DFT results

[HSE06-D3(BJ)//r2SCAN+rVV10] Cl-passivated Si(001)-(2×1), reaction H2(g) + Cl* → H* + HCl(g) (exchange with a surface group; the two bonds swap partners) at a surface Si atom, surface cell area 2.36 nm² (remark: not checked against measurements): ΔE_ads before reaction (negative if bound) = -0.05 eV, energy of the separated products relative to the separated reactants = 0.75 eV, reaction energy from separated reactants to adsorbed products, before desorption = 0.59 eV, desorption energy of the gaseous product = 0.15 eV
[ωB97M-V//r2SCAN+rVV10 with a CCSD(T) cluster correction] OH-terminated α-cristobalite SiO2(101), 4.9 single SiOH/nm², reaction O-SiMe3* + AlCl3 → O-AlCl2* + SiMe3Cl (inhibitor's displacement; following O-H* + SiMe3(NMe2) → O-SiMe3* + HNMe2; the grafted Si is bonded to one O of the surface), surface cell area 1.63 nm² (remark: not checked against measurements): ΔE_ads before reaction (negative if bound) = -1.63 eV